DFT results

PBEsol on HSE06 geometries predicts that a Co substitutional on Si in zinc-blende Si0.5Ge0.5 (space group F-43m, No. 216) (ordered alloy, q = 0, S = 1/2, approximately C_3v symmetry) (remark: another electronic state than HSE06's; may be spin-contaminated) has a net spin on all the Co atoms of 0.82 electrons, a net spin on all the Ge atoms of 0.10 electrons and a net spin on all the Si atoms of 0.08 electrons.

r²SCAN on HSE06 geometries predicts that a pair made of an interstitial Co atom and substitutional Zn in Si-I (q = 0, S = 1/2, approximate Cs symmetry) (remark: the ground state is unsure; may be spin-contaminated) has a net spin on all the Co atoms of 1.47 electrons, a net spin on all the Si atoms of -0.46 electrons and a net spin on all the Zn atoms of -0.01 electrons.

PBEsol on HSE06 geometries gives a Co substitutional on Ga in InGaZnO4 (space group P2/m, No. 10) (Ga and Zn arranged in rows, -1 charge state, total spin 3/2, symmetry close to Cs) a net spin on all the Co atoms of 2.58 electrons, a net spin on all the Ga atoms of 0.01 electrons, a net spin on all the In atoms of 0.00 electrons, a net spin on all the O atoms of 0.39 electrons and a net spin on all the Zn atoms of 0.02 electrons.

r²SCAN on HSE06 geometries gives Co on Ga's site in wurtzite GaN (space group P63mc) (charge +1, spin 5/2, about C3v symmetry) a net spin on all the Co atoms of 3.04 electrons, a net spin on all the Ga atoms of 0.14 electrons and a net spin on all the N atoms of 1.82 electrons.